Simulation summary

Within transition-state theory with Eckart tunneling on r2SCAN-D4//ωB97X-D3(BJ), the gas-phase silylation SiH2I2 + Si2H6 → SiH3SiH2I + SiH3I (remark: not checked against measurements) is found to have a log10(k∞/cm³ molecule⁻¹ s⁻¹) at 100 °C of -43.2, a log10(k∞/cm³ molecule⁻¹ s⁻¹) at 200 °C of -37.1, a log10(k∞/cm³ molecule⁻¹ s⁻¹) at 300 °C of -33.1 and a log10(k∞/cm³ molecule⁻¹ s⁻¹) at 400 °C of -30.3. the bimolecular gas-phase addition step CH3OH + MoO2Br2 → MoO(CH3O)(OH)Br2 was studied in transition-state theory with Eckart tunneling on r2SCAN-D4//ωB97X-D3(BJ) (remark: not checked against measurements; may be far slower at low pressure), where its log10(k∞/cm³ molecule⁻¹ s⁻¹) at 100 °C equals -21.1, its log10(k∞/cm³ molecule⁻¹ s⁻¹) at 200 °C equals -19.8, its log10(k∞/cm³ molecule⁻¹ s⁻¹) at 300 °C equals -18.9 and its log10(k∞/cm³ molecule⁻¹ s⁻¹) at 400 °C equals -18.2. the gas-phase reaction Al(CH3CH(CH3)O)(CH3)2 + Si(OH)(OSiH3)3 → Al(CH3CH(CH3)O)(CH3)(OH) + Si(CH3)(OSiH3)3 (second reactant: a molecular model of a lone silanol; surface modeled: silica) was studied in transition-state theory with Eckart tunneling on ωB97M-V//ωB97X-D3(BJ) (remark: not checked against measurements), where its log10(k∞/cm³ molecule⁻¹ s⁻¹) at 100 °C equals -22.8, its log10(k∞/cm³ molecule⁻¹ s⁻¹) at 200 °C equals -22.0, its log10(k∞/cm³ molecule⁻¹ s⁻¹) at 300 °C equals -21.4 and its log10(k∞/cm³ molecule⁻¹ s⁻¹) at 400 °C equals -21.0. the abstraction reaction TiI4 + CH3 → TiI3 + CH3I in the gas phase was studied in transition-state theory with Eckart tunneling on ωB97M-V//ωB97X-D3(BJ) (remark: not checked against measurements), where its log10(k∞/cm³ molecule⁻¹ s⁻¹) at 100 °C equals -16.4, its log10(k∞/cm³ molecule⁻¹ s⁻¹) at 200 °C equals -15.6, its log10(k∞/cm³ molecule⁻¹ s⁻¹) at 300 °C equals -15.0 and its log10(k∞/cm³ molecule⁻¹ s⁻¹) at 400 °C equals -14.6. Within transition-state theory with Eckart tunneling on r2SCAN-D4//ωB97X-D3(BJ), the gas-phase protolysis MoO2Br2 + CH3CH(CH3)OH → MoO2(CH3CH(CH3)O)Br + HBr (remark: the same calculation in ωB97M-V missed its lab check on rates) is found to have a log10(k∞/cm³ molecule⁻¹ s⁻¹) at 100 °C of -17.3, a log10(k∞/cm³ molecule⁻¹ s⁻¹) at 200 °C of -16.9, a log10(k∞/cm³ molecule⁻¹ s⁻¹) at 300 °C of -16.7 and a log10(k∞/cm³ molecule⁻¹ s⁻¹) at 400 °C of -16.5. the gas-phase oxidative addition Ru(chd)(CO)2 + HCl → RuH(chd)Cl(CO)2 (chd: 1,3-cyclohexadiene) was studied in transition-state theory with Eckart tunneling on PBE0-D3(BJ)//ωB97X-D3(BJ) (remark: the same calculation in ωB97M-V missed its lab check on rates; part of the path wasn't followed, so the barrier may be higher; a lower saddle may exist; overstated, as the saddle lies below the reactants; may be far slower at low pressure), where its log10(k∞/cm³ molecule⁻¹ s⁻¹) at 100 °C equals -10.7, its log10(k∞/cm³ molecule⁻¹ s⁻¹) at 200 °C equals -11.2, its log10(k∞/cm³ molecule⁻¹ s⁻¹) at 300 °C equals -11.6 and its log10(k∞/cm³ molecule⁻¹ s⁻¹) at 400 °C equals -11.9. the abstraction reaction AlH(CH3)2 + CH3 → AlH(CH2)(CH3) + CH4 in the gas phase was studied in transition-state theory with Eckart tunneling on r2SCAN-D4//ωB97X-D3(BJ), where its log10(k∞/cm³ molecule⁻¹ s⁻¹) at 100 °C equals -16.6, its log10(k∞/cm³ molecule⁻¹ s⁻¹) at 200 °C equals -15.9, its log10(k∞/cm³ molecule⁻¹ s⁻¹) at 300 °C equals -15.4 and its log10(k∞/cm³ molecule⁻¹ s⁻¹) at 400 °C equals -15.0. the gas-phase reaction between WF5 and atomic H yielding WF4 and HF by abstraction was studied in transition-state theory with Eckart tunneling on r2SCAN-D4//ωB97X-D3(BJ) (remark: not checked against measurements; spin-contaminated; strong spin-orbit coupling is left out), where its log10(k∞/cm³ molecule⁻¹ s⁻¹) at 100 °C equals -15.6, its log10(k∞/cm³ molecule⁻¹ s⁻¹) at 200 °C equals -14.9, its log10(k∞/cm³ molecule⁻¹ s⁻¹) at 300 °C equals -14.4 and its log10(k∞/cm³ molecule⁻¹ s⁻¹) at 400 °C equals -14.0. the gas-phase ligand exchange Rh(acac)3 + AlH3 → RhH(acac)2 + AlH2(acac) (acac: acetylacetonate) was studied in transition-state theory with Eckart tunneling on PBE0-D3(BJ)//ωB97X-D3(BJ) (remark: not checked against measurements), where its log10(k∞/cm³ molecule⁻¹ s⁻¹) at 100 °C equals -18.5, its log10(k∞/cm³ molecule⁻¹ s⁻¹) at 200 °C equals -17.3, its log10(k∞/cm³ molecule⁻¹ s⁻¹) at 300 °C equals -16.5 and its log10(k∞/cm³ molecule⁻¹ s⁻¹) at 400 °C equals -15.9. Within transition-state theory with Eckart tunneling on PW6B95-D3(BJ)//ωB97X-D3(BJ), the bimolecular gas-phase addition step NH3 + WOCl4 → W(NH2)(OH)Cl4 (remark: not checked against measurements; may be far slower at low pressure) is found to have a log10(k∞/cm³ molecule⁻¹ s⁻¹) at 100 °C of -30.6, a log10(k∞/cm³ molecule⁻¹ s⁻¹) at 200 °C of -27.0, a log10(k∞/cm³ molecule⁻¹ s⁻¹) at 300 °C of -24.5 and a log10(k∞/cm³ molecule⁻¹ s⁻¹) at 400 °C of -22.8. Within transition-state theory with Eckart tunneling on r2SCAN-D4//ωB97X-D3(BJ), the gas-phase abstraction Ru(CH2CHCHCH2)(PhEt) + OH → Ru(cyclo[C(CHCH3)CHCHCHCHCH])(CH2CHCHCH2) + H2O (PhEt: ethylbenzene) (remark: not checked against measurements; in ωB97M-V at 300 °C it's limited by collisions, so only an upper bound; overstated, as the saddle lies below the reactants) is found to have a log10(k∞/cm³ molecule⁻¹ s⁻¹) at 100 °C of -9.3, a log10(k∞/cm³ molecule⁻¹ s⁻¹) at 200 °C of -9.2, a log10(k∞/cm³ molecule⁻¹ s⁻¹) at 300 °C of -9.2 and a log10(k∞/cm³ molecule⁻¹ s⁻¹) at 400 °C of -9.1. Within transition-state theory with Eckart tunneling on CCSD(T)//ωB97X-D3(BJ), the gas-phase oxidative addition of HCl to IrCl(CO)2 to form IrHCl2(CO)2 (remark: the same calculation in ωB97M-V missed its lab check on rates; overstated, as the saddle lies below the reactants; may be far slower at low pressure; its basis overbinds saddles with such heavy atoms, so the barrier is probably too low) is found to have a log10(k∞/cm³ molecule⁻¹ s⁻¹) at 100 °C of -11.0, a log10(k∞/cm³ molecule⁻¹ s⁻¹) at 200 °C of -11.5, a log10(k∞/cm³ molecule⁻¹ s⁻¹) at 300 °C of -11.8 and a log10(k∞/cm³ molecule⁻¹ s⁻¹) at 400 °C of -11.9. the gas-phase silylation Ru(EtCp)2 + SiH4 → Ru(EtCp)(SiH3) + EtCpH (EtCpH: 1-ethylcyclopentadiene) was studied in transition-state theory with Eckart tunneling on r2SCAN-D4//ωB97X-D3(BJ) (remark: not checked against measurements; in ωB97M-V at 300 °C it's limited by the products' separation, so only an upper bound), where its log10(k∞/cm³ molecule⁻¹ s⁻¹) at 100 °C equals -45.8, its log10(k∞/cm³ molecule⁻¹ s⁻¹) at 200 °C equals -37.3, its log10(k∞/cm³ molecule⁻¹ s⁻¹) at 300 °C equals -31.8 and its log10(k∞/cm³ molecule⁻¹ s⁻¹) at 400 °C equals -27.9. the gas-phase oxidative addition Ru(C2H5)Cp(CO) + CH3CH2I → Ru(C2H5)2CpI(CO) was studied in transition-state theory with Eckart tunneling on r2SCAN-D4//ωB97X-D3(BJ) (remark: the same calculation in ωB97M-V missed its lab check on rates; may be far slower at low pressure; backside and radical paths weren't searched), where its log10(k∞/cm³ molecule⁻¹ s⁻¹) at 100 °C equals -27.3, its log10(k∞/cm³ molecule⁻¹ s⁻¹) at 200 °C equals -24.8, its log10(k∞/cm³ molecule⁻¹ s⁻¹) at 300 °C equals -23.1 and its log10(k∞/cm³ molecule⁻¹ s⁻¹) at 400 °C equals -21.9. Within transition-state theory with Eckart tunneling on r2SCAN-D4//ωB97X-D3(BJ), the gas-phase formation of W(CH3O)Cl4 and HCl from WCl5 and CH3OH by protonolysis (remark: the same calculation in ωB97M-V missed its lab check on rates; overstated, as the saddle lies below the reactants; strong spin-orbit coupling is left out) is found to have a log10(k∞/cm³ molecule⁻¹ s⁻¹) at 100 °C of -11.6, a log10(k∞/cm³ molecule⁻¹ s⁻¹) at 200 °C of -12.1, a log10(k∞/cm³ molecule⁻¹ s⁻¹) at 300 °C of -12.3 and a log10(k∞/cm³ molecule⁻¹ s⁻¹) at 400 °C of -12.5. Within transition-state theory with Eckart tunneling on r2SCAN-D4//ωB97X-D3(BJ), the ligand-exchange reaction WF6 + Al(N(CH3)2)3 → W(N(CH3)2)F5 + Al(N(CH3)2)2F in the gas phase (remark: not checked against measurements; overstated, as the saddle lies below the reactants) is found to have a log10(k∞/cm³ molecule⁻¹ s⁻¹) at 100 °C of -12.7, a log10(k∞/cm³ molecule⁻¹ s⁻¹) at 200 °C of -13.2, a log10(k∞/cm³ molecule⁻¹ s⁻¹) at 300 °C of -13.4 and a log10(k∞/cm³ molecule⁻¹ s⁻¹) at 400 °C of -13.6. Within transition-state theory with Eckart tunneling on PW6B95-D3(BJ)//ωB97X-D3(BJ), the gas-phase reaction Al(CH3CH(CH3)O)(CH3)2 + cyclo[OSiH2OSiH2OSiH2] → Al(OSiH2OSiH2OSiH2OCH(CH3)2)(CH3)2 (second reactant: a molecular model of a siloxane ring of three Si; surface modeled: silica) (remark: not checked against measurements; overstated, as the saddle lies below the reactants) is found to have a log10(k∞/cm³ molecule⁻¹ s⁻¹) at 100 °C of -9.6, a log10(k∞/cm³ molecule⁻¹ s⁻¹) at 200 °C of -9.5, a log10(k∞/cm³ molecule⁻¹ s⁻¹) at 300 °C of -9.7 and a log10(k∞/cm³ molecule⁻¹ s⁻¹) at 400 °C of -10.3. the gas-phase protolysis Al(CH3CH(CH3)O)(CH3)2 + HCOOH → Al(CH3CH(CH3)O)(HCOO)(CH3) + CH4 was studied in transition-state theory with Eckart tunneling on PBE0-D3(BJ)//ωB97X-D3(BJ) (remark: the same calculation in ωB97M-V missed its lab check on rates; overstated, as the saddle lies below the reactants), where its log10(k∞/cm³ molecule⁻¹ s⁻¹) at 100 °C equals -9.4, its log10(k∞/cm³ molecule⁻¹ s⁻¹) at 200 °C equals -9.4, its log10(k∞/cm³ molecule⁻¹ s⁻¹) at 300 °C equals -9.9 and its log10(k∞/cm³ molecule⁻¹ s⁻¹) at 400 °C equals -10.7. Within transition-state theory with Eckart tunneling on r2SCAN-D4//ωB97X-D3(BJ), gas-phase ligand exchange between MoOCl3 and Si2H6 to form MoH(O)Cl2 and SiH3SiH2Cl (remark: not checked against measurements) is found to have a log10(k∞/cm³ molecule⁻¹ s⁻¹) at 100 °C of -22.9, a log10(k∞/cm³ molecule⁻¹ s⁻¹) at 200 °C of -21.2, a log10(k∞/cm³ molecule⁻¹ s⁻¹) at 300 °C of -20.1 and a log10(k∞/cm³ molecule⁻¹ s⁻¹) at 400 °C of -19.3. Within transition-state theory with Eckart tunneling on PBE0-D3(BJ)//ωB97X-D3(BJ), the gas-phase oxygen atom transfer reaction MoOF4 + CO → MoF4 + CO2 (remark: the same calculation in ωB97M-V missed its lab check on rates; spin-contaminated; part of the path wasn't followed, so the barrier may be higher; needs a change of spin, so may be far slower) is found to have a log10 of the high-pressure rate constant k∞ (cm³ molecule⁻¹ s⁻¹) on the singlet potential energy surface at T = 100 °C of -36.2, a log10 of the high-pressure rate constant k∞ (cm³ molecule⁻¹ s⁻¹) on the singlet potential energy surface at T = 200 °C of -31.2, a log10 of the high-pressure rate constant k∞ (cm³ molecule⁻¹ s⁻¹) on the singlet potential energy surface at T = 300 °C of -27.9 and a log10 of the high-pressure rate constant k∞ (cm³ molecule⁻¹ s⁻¹) on the singlet potential energy surface at T = 400 °C of -25.6. Within transition-state theory with Eckart tunneling on ωB97M-V//ωB97X-D3(BJ), the gas-phase oxidative addition PtCl2(CO) + SiH2Cl2 → Pt(SiH2Cl)Cl3(CO) (remark: this method missed its lab check on rates; part of the path wasn't followed, so the barrier may be higher; overstated, as the saddle lies below the reactants; may be far slower at low pressure) is found to have a log10(k∞/cm³ molecule⁻¹ s⁻¹) at 100 °C of -12.3, a log10(k∞/cm³ molecule⁻¹ s⁻¹) at 200 °C of -13.0, a log10(k∞/cm³ molecule⁻¹ s⁻¹) at 300 °C of -13.4 and a log10(k∞/cm³ molecule⁻¹ s⁻¹) at 400 °C of -13.6. the gas-phase oxidative addition Ru(CO)3 + H2O → RuH(OH)(CO)3 was studied in transition-state theory with Eckart tunneling on ωB97M-V//ωB97X-D3(BJ) (remark: this method missed its lab check on rates; overstated, as the saddle lies below the reactants; may be far slower at low pressure), where its log10(k∞/cm³ molecule⁻¹ s⁻¹) at 100 °C equals -13.2, its log10(k∞/cm³ molecule⁻¹ s⁻¹) at 200 °C equals -13.2, its log10(k∞/cm³ molecule⁻¹ s⁻¹) at 300 °C equals -13.2 and its log10(k∞/cm³ molecule⁻¹ s⁻¹) at 400 °C equals -13.2. Within transition-state theory with Eckart tunneling on r2SCAN-D4//ωB97X-D3(BJ), the gas-phase reaction Hf(CH3O)(MeCp)2(CH3) + B(OH)(OSiH3)2 → Hf(OB(OSiH3)2)(MeCp)2(CH3) + CH3OH (second reactant: a molecular model of boron's hydroxyl; surface modeled: silica) (remark: not checked against measurements; overstated, as the saddle lies below the reactants) is found to have a log10(k∞/cm³ molecule⁻¹ s⁻¹) at 100 °C of -16.6, a log10(k∞/cm³ molecule⁻¹ s⁻¹) at 200 °C of -16.8, a log10(k∞/cm³ molecule⁻¹ s⁻¹) at 300 °C of -16.9 and a log10(k∞/cm³ molecule⁻¹ s⁻¹) at 400 °C of -17.0. Within transition-state theory with Eckart tunneling on PBE0-D3(BJ)//ωB97X-D3(BJ), the bimolecular gas-phase addition step HCl + MoOCl4 → Mo(OH)Cl5 (remark: not checked against measurements; may be far slower at low pressure) is found to have a log10(k∞/cm³ molecule⁻¹ s⁻¹) at 100 °C of -26.8, a log10(k∞/cm³ molecule⁻¹ s⁻¹) at 200 °C of -24.0, a log10(k∞/cm³ molecule⁻¹ s⁻¹) at 300 °C of -22.1 and a log10(k∞/cm³ molecule⁻¹ s⁻¹) at 400 °C of -20.7. Within transition-state theory with Eckart tunneling on CCSD(T)//ωB97X-D3(BJ), the gas-phase reaction between InF3 and atomic H yielding InF2 and HF by abstraction (remark: this method's rates of abstraction were about tenfold off measurements; overstated, as the saddle lies below the reactants; its basis overbinds saddles with such heavy atoms, so the barrier is probably too low) is found to have a log10(k∞/cm³ molecule⁻¹ s⁻¹) at 100 °C of -11.5, a log10(k∞/cm³ molecule⁻¹ s⁻¹) at 200 °C of -11.2, a log10(k∞/cm³ molecule⁻¹ s⁻¹) at 300 °C of -11.0 and a log10(k∞/cm³ molecule⁻¹ s⁻¹) at 400 °C of -10.9. gas-phase ligand exchange between NbCl5 and AlH(CH3)2 to form NbHCl4 and Al(CH3)2Cl was studied in transition-state theory with Eckart tunneling on ωB97M-V//ωB97X-D3(BJ) (remark: not checked against measurements; in ωB97M-V at 300 °C it's limited by collisions, so only an upper bound; overstated, as the saddle lies below the reactants), where its log10(k∞/cm³ molecule⁻¹ s⁻¹) at 100 °C equals -9.5, its log10(k∞/cm³ molecule⁻¹ s⁻¹) at 200 °C equals -9.4, its log10(k∞/cm³ molecule⁻¹ s⁻¹) at 300 °C equals -9.4 and its log10(k∞/cm³ molecule⁻¹ s⁻¹) at 400 °C equals -9.4. Within transition-state theory with Eckart tunneling on r2SCAN-D4//ωB97X-D3(BJ), the gas-phase reaction WF6 + HOSiH2OSiH2OH → W(OSiH2OSiH2OH)F5 + HF (path: proton relay through the neighboring OH; second reactant: a molecular model of a pair of neighbouring silanols; surface modeled: silica) (remark: not checked against measurements; the direct proton transfer may be lower) is found to have a log10(k∞/cm³ molecule⁻¹ s⁻¹) at 100 °C of -22.9, a log10(k∞/cm³ molecule⁻¹ s⁻¹) at 200 °C of -21.6, a log10(k∞/cm³ molecule⁻¹ s⁻¹) at 300 °C of -20.8 and a log10(k∞/cm³ molecule⁻¹ s⁻¹) at 400 °C of -20.2. the gas-phase abstraction ZnCl2 + H → ZnCl + HCl was studied in transition-state theory with Eckart tunneling on PW6B95-D3(BJ)//ωB97X-D3(BJ), where its log10(k∞/cm³ molecule⁻¹ s⁻¹) at 100 °C equals -12.7, its log10(k∞/cm³ molecule⁻¹ s⁻¹) at 200 °C equals -12.0, its log10(k∞/cm³ molecule⁻¹ s⁻¹) at 300 °C equals -11.6 and its log10(k∞/cm³ molecule⁻¹ s⁻¹) at 400 °C equals -11.3. the gas-phase reaction Si(CH3)3(OCH3) + Si(OH)(CH3)(OSiH3)2 → Si(CH3)(OSiH3)2(OSi(CH3)3) + CH3OH (second reactant: a molecular model of a silanol beside a methyl; surface modeled: a low-k organosilicate) was studied in transition-state theory with Eckart tunneling on PBE0-D3(BJ)//ωB97X-D3(BJ) (remark: not checked against measurements), where its log10(k∞/cm³ molecule⁻¹ s⁻¹) at 100 °C equals -30.4, its log10(k∞/cm³ molecule⁻¹ s⁻¹) at 200 °C equals -27.7, its log10(k∞/cm³ molecule⁻¹ s⁻¹) at 300 °C equals -25.9 and its log10(k∞/cm³ molecule⁻¹ s⁻¹) at 400 °C equals -24.6. gas-phase ligand exchange between Ir(CH2CHCH2)(CO)3 and Si2H6 to form IrH(CO)3 and CH2CHCH2SiH2SiH3 was studied in transition-state theory with Eckart tunneling on PW6B95-D3(BJ)//ωB97X-D3(BJ) (remark: not checked against measurements; part of the path wasn't followed, so the barrier may be higher; one step's saddle wasn't found in DFT), where its log10(k∞/cm³ molecule⁻¹ s⁻¹) at 100 °C equals -27.4, its log10(k∞/cm³ molecule⁻¹ s⁻¹) at 200 °C equals -24.7, its log10(k∞/cm³ molecule⁻¹ s⁻¹) at 300 °C equals -22.9 and its log10(k∞/cm³ molecule⁻¹ s⁻¹) at 400 °C equals -21.7. Within transition-state theory with Eckart tunneling on ωB97M-V//ωB97X-D3(BJ), the gas-phase reaction Al(CH3)3 + SiF(OH)(OSiH3)2 → Al(OSiF(OSiH3)2)(CH3)2 + CH4 (second reactant: a molecular model of a silanol beside a fluoride; surface modeled: silica) (remark: not checked against measurements; overstated, as the saddle lies below the reactants) is found to have a log10(k∞/cm³ molecule⁻¹ s⁻¹) at 100 °C of -13.2, a log10(k∞/cm³ molecule⁻¹ s⁻¹) at 200 °C of -13.9, a log10(k∞/cm³ molecule⁻¹ s⁻¹) at 300 °C of -14.2 and a log10(k∞/cm³ molecule⁻¹ s⁻¹) at 400 °C of -14.5. the gas-phase protolysis Ir(MeCp)(cod) + HCl → Ir(cod)Cl + MeCpH (MeCpH: 1-methylcyclopentadiene, cod: 1,5-cyclooctadiene) was studied in transition-state theory with Eckart tunneling on r2SCAN-D4//ωB97X-D3(BJ) (remark: the same calculation in ωB97M-V missed its lab check on rates), where its log10(k∞/cm³ molecule⁻¹ s⁻¹) at 100 °C equals -24.8, its log10(k∞/cm³ molecule⁻¹ s⁻¹) at 200 °C equals -22.5, its log10(k∞/cm³ molecule⁻¹ s⁻¹) at 300 °C equals -20.9 and its log10(k∞/cm³ molecule⁻¹ s⁻¹) at 400 °C equals -19.8.